When the initial uptake of RuO4 after the inhibitor aniline (100 Pa; a layer with a one-molecule gap in each cell wherever it stays) on bare Cu(111) versus methylated amorphous SiO2 (a model of SiOCH), with 2.8 Si-CH3 and 1.4 OH per nm² (precursor at 10 Pa) is calculated with transition-state theory on optB88-vdW//r²SCAN+rVV10 (no better than guessing on published processes) (remark: r2SCAN+rVV10 missed its lab check on sticking probabilities; first steps on ideal surfaces, not a film's selectivity; one patch of a glass that a learned potential made; the slab may have a lower form; this approach missed its lab check on selectivity; uptake on Cu(111) is rough; uptake on SiOCH is rough), the log10 of the uptake rate ratio of Cu(111) to SiOCH at 150 °C is 12.0, the log10 of the uptake rate ratio of Cu(111) to SiOCH at 250 °C is 10.5 and the log10 of the uptake rate ratio of Cu(111) to SiOCH at 350 °C is 9.5.

We ran r2SCAN meta-GGA on the nitrogen-on-oxygen substitutional defect in amorphous indium-gallium-zinc oxide (In:Ga:Zn molar ratio of 3:1:1) (at an O site with original bond lengths of 1.85 and 1.95 Å (Ga–O) and 2.16 Å (In–O), EF at the CBM, relative to ½N2 and ½O2) (remark: a learned potential made the glass; not checked against measurements, and a related check on crystals missed; one site in one model) and found that its formation energy in charge state +1 is 4.15 eV.

We ran r²SCAN+rVV10 on a C atom (bonded to N and 3 C) of gaseous (tert-butylimido)tris(dimethylamido)tantalum (Ta(NtBu)(NMe2)3) (isolated molecule) and found that its C-N bond distance is 1.43 Å and its C-C bond distance is 1.53 Å.

When an O atom (neighbours Zn at 2.03 Å (which has 4 O), In at 2.12 Å (6 O), In at 2.26 Å (6 O), In at 2.42 Å (5 O); 3.22 Å from the defect) at interstitial H (charge -1; as H on metal; nearest metals In at 1.8 Å, Zn at 1.9 Å, Zn at 2.1 Å, Zn at 2.3 Å and In at 3.2 Å) in amorphous InGaZnO4 (cooled at 3 K/ps) is calculated with HSE06 on r²SCAN geometries (remark: such values missed their lab check; a learned potential made the glass; usually not the lowest form at this charge; includes a lasting rearrangement of the glass), the ¹⁷O quadrupolar coupling constant C_Q is 3.10 MHz and the η (EFG) is 0.36.